First-principles data

a CuAl$_{3}$P$_{2}$Se$_{2}$(114) slab (P$\bar{4}$m2) (CuAl$_{3}$P$_{2}$Se$_{2}$ termination above CuAl$_{3}$P$_{2}$Se$_{2}$, from the bulk band edges) was studied in HSE06, where its electron affinity equals 3.79 eV.

Within HSE06, the (110) surface of Cu2CdSiTeS3 (Cm) (ending in half a plane of Cd over Te, from the bulk band edges) is found to have an electron affinity of 3.34 eV.